crystal & symmetry & case & theory & remark & result \\
\hline
polar orthorhombic Hf$_{0.5}$Zr$_{0.5}$O$_{2}$ (space group Pca2_1) with 3.12% of the cations replaced by Zn and 3.12% by W & - & zero pressure, single Hf$_{15}$Zr$_{15}$ZnWO$_{64}$ SQS realization, uniform (no nucleation or domain walls) switching through the tetragonal phase & HSE06 on r2SCAN+rVV10 geometries & not checked against measurements; the tetragonal structure is no minimum here, so the path may pass by others & ΔE$_{sw}$ (switching barrier) 48.8 meV per formula unit \\
Si-Si bond cleavage in SiF$_{3}$-Si(OH)$_{3}$ (a cluster model of silicon) by HF in aqueous solution & - & microsolvated by 3 extra waters, 1 mol/L etchant, associative route & r2SCAN-D4/SMD//B3LYP-D4 & this method missed its lab check & overall free-energy barrier ΔG‡ (25 °C, largest climb from the reactants or any earlier minimum, even an off-pathway one) 99.0 kJ mol⁻¹; log10 of the Eyring rate constant per bond (s⁻¹) at 25 °C and 1 M etchant -4.5 \\
ordered Hf$_{0.5}$Zr$_{0.5}$O$_{2}$ & Pc, monoclinic & $\mathrm{V_{Zr}}$–$\mathrm{W_{Hf}}$, polar orthorhombic phase, Hf and Zr in alternate (001) planes, charge -1, spin 1/2, about C1 symmetry, nucleus: Zr with 7 O at 2.04 to 2.31 Å, 3.22 Å from the atom with the most spin & DFT-HSE06 & this charge is never the stable one & spin density integrated over the atom's Voronoi cell -0.003 electrons; N$_{d}$↑ − N$_{d}$↓ in the atom's PAW sphere -0.002 electrons \\
layered hexagonal (held flat) GaN with Ca on 33.3% of the cation sites and Nb on 16.7% of the cation sites & - & stress-free, one quasi-random Ga24Ca16Nb8N48 cell & DFT-PBEsol & not checked against measurements & unit-cell edge length a 3.676 Å; c 4.498 Å \\
transition state for the gas-phase ligand-exchange reaction SiH$_{3}$OCH$_{3}$ + AlH$_{3}$ → SiH$_{4}$ + AlH$_{2}$(CH$_{3}$O) & - & reaction path with spin multiplicity 1 & ωB97X-D3(BJ) & - & d(Si–O) of the breaking bond 1.91 Å; Mayer bond index of the breaking Si···O bond 0.54; d(Al–H) of the breaking bond 1.74 Å; Mayer bond index of the breaking Al···H bond 0.41; r(Si–H) for the bond being formed 1.65 Å; MBO(Si···H) for the bond being formed 0.55 \\
CH$_{4}$-adsorbed slab of hydroxylated tetragonal SrTiO$_{3}$(001), SrO-ended, with 3.3/nm² OH bridging pairs of Sr and 3.3/nm² lattice OH & - & molecularly adsorbed at 0.83 per nm² & HSE06-D3//r2SCAN+rVV10 & not checked against measurements; the real surface's reconstruction is left out; the surface is metastable, as it has a lower form & ΔE$_{ads}$ (negative means binding) -0.27 eV \\
reaction Al(C2H5)3* + ZrCpCl3* → Al(C2H5)3Cl* + ZrCpCl2* on Al-terminated D023-ZrAl3(110) & - & - & RPBE//rev-vdW-DF2 & - & energy barrier measured from the isolated adsorbed reactants 0.75 eV \\
hydroxylated monoclinic HfO$_{2}$ ($\bar{1}$11) facet with 2.3 terminal OH and 2.3 μ-OH groups per nm² & - & surface Hf atom (bonded to 6 O, and to O of the adsorbate; 1.5 Å below the adsorbate-free surface's top heavy atom; one of 2 alike) beside intact adsorbed Hf(OtBu)4, at a coverage of 0.57/nm² & r2SCAN on r2SCAN+rVV10 geometries & - & Q$_{Bader}$ of Hf (ground state) 2.67 e; final-state Bader charge of Hf, including the core-hole charge 2.82 e; max–min spread in initial-state Hf 4f7/2 chemical shifts among like atoms 0.25 eV \\
Cu & Fm$\bar{3}$m, cubic & cleavage along a (100) plane doped with Mo at Cu sites, 3.92 Mo atoms/nm² (1 per 4 primitive surface cells), charge-neutral supercell, cleaved between atomic layers 1.79 Å apart & RPBE on rescaled r2SCAN geometries & not checked against measurements & change in rigid work of separation per Mo atom relative to the pure crystal 0.68 eV; peak cohesive stress in unrelaxed cleavage, approximated by the stress at r2SCAN's peak-stress opening 20.5 GPa; relative change in peak traction compared with the pure crystal, estimated at the r2SCAN peak opening 12.5 % \\
gaseous CoFCl2 & - & name: dichlorofluorocobalt & G0W0@ωB97X-D3(BJ)//ωB97X-D3(BJ) & not checked against measurements & binding energy of the occupied level numbered 13 from the HOMO, degenerate sets counted once 14.7 eV; binding energy of the occupied level numbered 14 from the HOMO, degenerate sets counted once 14.9 eV; binding energy of the occupied level numbered 15 from the HOMO, degenerate sets counted once 14.9 eV; binding energy of the occupied level numbered 16 from the HOMO, degenerate sets counted once 15.1 eV; binding energy of the occupied level numbered 17 from the HOMO, degenerate sets counted once 16.0 eV; binding energy of the occupied level numbered 18 from the HOMO, degenerate sets counted once 16.7 eV \\
C on Ga's site with added H near the interface of Al2O3 on cation-terminated In0.5Ga0.5As(001) & - & 2.9 Å into the In0.5Ga0.5As from interface 1, the upper cation-terminated (001) face of In0.5Ga0.5As against Al2O3 & HISS & one site in one model; shallow levels aren't counted; includes a wider rearrangement of the stack; the defect moves or rebonds away from this site & most stable defect charge state with the Fermi energy at the valence-band maximum of In$_{0.5}$Ga$_{0.5}$As 2 e; stable charge state at the CBM of In$_{0.5}$Ga$_{0.5}$As 0.00 e \\
SiH$_{3}$N(CH$_{3}$)$_{2}$* → SiH$_{2}$N(CH$_{3}$)$_{2}$* + H*, Co/Si-terminated CoSi(100), 3.2 Me-amd nm⁻² precoverage & - & 1.56 nm² cell, Me-amd: N,N'-dimethylacetamidinate & harmonic transition-state theory on RPBE//rev-vdW-DF2 & it may split as it lands; the layer has a lower arrangement that the search missed; may be too fast, as any rise to the separated fragments isn't counted; the reactant is unbound in this method, so this means little & 200 °C forward rate constant, log10(k/s⁻¹) 10.7; 300 °C forward rate constant, log10(k/s⁻¹) 11.1; 400 °C forward rate constant, log10(k/s⁻¹) 11.5 \\
gaseous ScCl3(thf) & - & name: trichloro(tetrahydrofuran)scandium & B2GP-PLYP-D3(BJ)//ωB97X-D3(BJ) & not checked against measurements & IE_v 10.77 eV; adiabatic ionization energy (AIE) 9.79 eV; adiabatic electron affinity (AEA) 0.33 eV; vertical photodetachment energy of the anion 1.14 eV \\
silanol-terminated α-quartz SiO$_{2}$(0001) slab (geminal SiOH: 9.7 nm⁻²) & - & Cl atom (bonded to Ta; Cl-Ta 2.26 Å) of intact adsorbed TaCl5, at a coverage of 0.70/nm² & r2SCAN ΔSCF on r2SCAN+rVV10 geometries & not checked against measurements & ΔBE Cl 2p3/2 vs. gaseous TaCl$_{5}$ reference averaged over 5 Cl atoms bonded to Ta -0.68 eV; Cl 2p3/2 CLS, initial-state component, relative to Cl bonded to Ta in TaCl$_{5}$(g), 5-atom mean 0.02 eV; ΔE$_{FS}$(Cl 2p3/2) relative to the mean over 5 Cl atoms bonded to Ta in gaseous TaCl$_{5}$ -0.70 eV \\
ordered Sc$_{0.125}$Al$_{0.875}$N & Cm, monoclinic & $\mathrm{As_{i}}$, alloy with ordered site occupancies & DFT-HSE06 & a lower state may be missing; the guest may have taken a host atom's site; the host's gap may be too narrow; not converged with the cell's size; this method missed its lab check & trap depth E$_{c}$ − E$_{t}$ (-/3-) 0.41 eV \\
Ir(CH$_{2}$CHCH$_{2}$)(CO)$_{3}$_ads → Ir(CH$_{2}$CHCH$_{2}$)(CO)$_{2}$_ads + CO_ads on the Ir(111) slab (areal density of preadsorbed CO = 5.6 nm⁻²) & - & slab cell with a surface area of 1.61 nm² & r2SCAN+rVV10//rev-vdW-DF2 & the same calculation in rev-vdW-DF2 missed its lab check on clean surfaces' barriers; the barrier may be far too high, as the path may not begin at the reactant's lowest pose; the clean surface's value is doubtful; it binds differently on the clean surface & coverage-induced shift of the transition-state energy from its clean-surface value, both relative to the gas phase 1.40 eV \\
In-Ga-Zn oxide (amorphous, 1:3:2 metal atomic ratio) & - & O atom (bonded to 2 Ga and 1 Zn; 3.56 Å from the defect) at an O vacancy holding one H (charge +1; as H on metal; the missing O was bonded to 3 Ga; nearest metals Ga at 1.8 Å, Ga at 1.8 Å, Ga at 3.3 Å, Ga at 3.4 Å and Ga at 3.4 Å) & HSE06 on r2SCAN geometries & such values missed their lab check; a learned potential made the glass & C_Q(¹⁷O) 4.23 MHz \\
amorphous In-Zn mixed oxide with a molar In-to-Zn ratio of 1:5 & - & O atom (neighbours Zn at 1.96 Å (which has 4 O), Zn at 2.08 Å (4 O), Zn at 2.08 Å (4 O), In at 2.09 Å (5 O)), defect-free melt-quenched model 6, after rearrangement to a lower-energy configuration, 1 eV broadening, energies calibrated against the measured peak of ZnO & r2SCAN with half a core hole & such values missed their lab check; a learned potential made the glass & leading-edge position of the O K-edge XAS at σ$_{abs}$ = 0.25 Mb 531.39 eV; center of gravity of the O K-edge absorption from 528 to 548 eV 538.76 eV; location of the 1st of 2 maxima in the O K-edge absorption cross-section 533.0 eV; O K-edge absorption peak energy (2nd of 2 peaks) 538.9 eV \\
diamond cubic Si & - & $\mathrm{F_{i}}$–$\mathrm{Se_{Si}}$, charge 0, spin 1/2, about Cs symmetry, nucleus: Si with 3 Si at 2.34 to 2.35 Å and 1 Se at 2.42 Å, with the most spin, mean of 2 alike & r2SCAN on HSE06 geometries & probably depends on the cell's size; sensitive to the k-mesh & spin density integrated over the atom's Voronoi cell 0.065 electrons \\
theta-TaN(0001) terminated by Ta & - & ordered monolayer of the phosphonic acid C18H39O3P (R-PO(OH)2 → RPO3H* + ½ H2, R = octadecyl), packing density 3.84 molecules/nm², 2 per supercell & rev-vdW-DF2 & this kind of calculation missed its lab check; such tilts were far too large; a head's P has sunk onto the metal, so it's no plain phosphonate; a packing that reacted further is lower, so the layer may not last; a proton has passed between the heads, so the equation gives their average form & mean θ$_{tilt}$ (tail axis to surface normal) 47 deg \\
reaction [Ge(OH)$_{4}$] + C$_{6}$H$_{6}$O ⇌ [Ge(C$_{6}$H$_{5}$O)(OH)$_{3}$(H$_{2}$O)] in aqueous solution & - & ligand, in any protonation state: phenolate & r2SCAN-D4/SMD//B3LYP-D4 with 12 explicit outer waters & not checked against measurements, and ωB97M-V/SMD's mean absolute error on binding constants is 2.5 log units & log10(K$_{eq}$) at T = 25 °C -3.0 \\
protolytic elimination of HI from SiH$_{2}$I$_{2}$ + H$_{2}$O$_{2}$ to form SiH$_{2}$IOOH in the gas phase & - & - & ωB97X-D3(BJ) & - & Si–I interatomic distance for the bond that reacts in the first reactant 2.41 Å; first-reactant Mayer bond order for the Si–I bond that undergoes reaction 1.18; q$_{Hirshfeld}$(Si) in the first reactant 0.24 e; internuclear distance of the reacting H–O bond in the second reactant 0.97 Å; Mayer bond order in reactant 2 of the H–O bond involved in the reaction 0.98 \\
hydroxyl-covered monoclinic ZrO$_{2}$($\bar{1}$11) with a bridging OH density of 4.5 × 10¹⁴ cm⁻² & - & surface Zr atom (bonded to 7 O, and to F of the adsorbate; 1.2 Å below the adsorbate-free surface's top heavy atom) beside intact adsorbed hexafluorobutadiene, at a coverage of 0.75/nm² & HSE06 ΔSCF on r2SCAN+rVV10 geometries & its lab check passed, but had no case like this; less sure for a transition metal in a compound & XPS chemical shift of Zr 3d5/2 from the substrate component 0.63 eV \\
gaseous HfOCl & - & name: chlorooxohafnium & G0W0@ωB97X-D3(BJ)//ωB97X-D3(BJ) & not checked against measurements & binding energy of the occupied level numbered 1 from the HOMO, degenerate sets counted once 7.9 eV; binding energy of the occupied level numbered 2 from the HOMO, degenerate sets counted once 11.1 eV; binding energy of the occupied level numbered 3 from the HOMO, degenerate sets counted once 11.5 eV; binding energy of the occupied level numbered 4 from the HOMO, degenerate sets counted once 11.5 eV; binding energy of the occupied level numbered 5 from the HOMO, degenerate sets counted once 12.1 eV; binding energy of the occupied level numbered 6 from the HOMO, degenerate sets counted once 12.3 eV \\
4H-SiC & P63mc & K on Si's site, 4H polytype, quasi-cubic (k) Si site, charge +1, 2 unpaired electrons, no free-carrier scattering, averaged over directions & r2SCAN + T-matrix and Boltzmann transport & this method missed its lab check on dopants that give free carriers; the defect's scattering is probably a little low; leaves out scattering by the defect's spin or reorientation & defect density required to reduce the lattice thermal conductivity by 10% at 300 K 1.7e+18 per cm³; defect density required to reduce the lattice thermal conductivity by 50% at 300 K 4.6e+19 per cm³ \\
SiO$_{2}$/4H-SiC(1$\bar{1}$00) interface & - & O atom (bonded to 2 Si at 1.56 to 1.70 Å with an angle of 166°; 2.4 Å from the defect's centre; 3.8 Å into the amorphous SiO2 from the interface) at an O vacancy (charge +2; 2.6 Å into the amorphous SiO2 from the interface) in a stack & HSE06 ΔSCF & atoms' shifts narrowly missed their lab check; one small model of the interface & O 1s CLS vs. mean BE inside defect-free a-SiO$_{2}$ 2.35 eV \\
CH$_{4}$ adsorbed on GaN(10$\bar{1}$0) whose surface Ga and N atoms each bind a single F and a single H, respectively & - & molecularly adsorbed at 1.01 per nm² & r2SCAN+rVV10 & - & Bader net charge on the adsorbed molecule or its fragments 0.02 e; vacuum-level change caused by the adsorbate -0.16 eV \\
amorphous Ga-Zn mixed oxide with a molar Ga-to-Zn ratio of 1:2 & - & Zn atom (bonded to 4 O; to 3 O without the defect; 2.57 Å from the defect) at interstitial H (charge -1; as a hydroxyl; nearest metals Zn at 2.4 Å, Zn at 2.6 Å, Zn at 2.6 Å, Zn at 2.6 Å and Zn at 2.7 Å) & LAK on r2SCAN geometries & such values missed their lab check; a learned potential made the glass; metals trap two of the electrons, and in HSE06 such forms are almost never as stable as charge +1; includes a lasting rearrangement of the glass & ⁶⁷Zn quadrupole coupling C_Q (eQV_zz/h) -29.2 MHz \\
amorphous Sc2O3 & - & one N2 molecule, at one cell's bottleneck, in a ring of 4 Sc and 4 O atoms, centred 0.56 Å from the nearest atom of the undisturbed glass, closest contact N to Sc 2.19 Å & r2SCAN+rVV10 & not checked against measurements; a learned potential made the glass; bonds of the glass change; for the intact gas, which may also react with the glass; a lower path may be missing & activation energy of permeability (peak of the lowest-barrier path across the glass, gas-phase reference) 4.13 eV; E$_{a}$ for diffusion (highest transition state on the easiest route through the glass vs. the most stable site) 2.28 eV; ZPE correction to the permeation barrier 0.07 eV \\
a Ga dangling bond (backed by two As and one O) with added F near the interface of Al2O3 on Ga-terminated GaAs(001) & - & 0.5 Å into the GaAs from interface 2, the lower cation-terminated (001) face of GaAs against Al2O3 & DFT-HSE06 & one site in one model & total spin magnetization in charge state 0 0.00 μ_B; length of the shortest bond formed by the F atom, with Ga, charge state 0 1.802 Å; IAO atomic charge of F for the defect in charge state 0 -0.54 e \\
O interstitial defect near the Al$_{2}$SiO$_{5}$–GaN(0001) interface & - & 1.3 Å into the GaN from interface 2, the N face, (000-1), of GaN against Al2SiO5, bonded to 4 Ga at charge +2, bonded to 3 Ga at charge -2 & DFT-HSE06 & one site in one model; a metastable level; includes a wider rearrangement of the stack; this method missed its lab check; includes rebonding & defect transition level above the valence band of GaN for charge -1 → 0, without lattice relaxation after the transition 0.26 eV; relaxation energy after the vertical transition from charge -1 to 0 2.53 eV; configuration-coordinate difference ΔQ between the 0 and -1 charge states 8.1 amu^½ Å \\
amorphous SiO2 on amorphous InGaZnO4 (model 2) & - & added F atom (bonded to 1 Si at 1.57 Å; 2.8 Å into the amorphous SiO2 from the interface) at an O vacancy with added 2 F (charge 0; 5.3 Å into the amorphous SiO2 from the interface) in a stack & DFT-HSE06 & one small model of the interface & ground-state IAO charge of F -0.54 e \\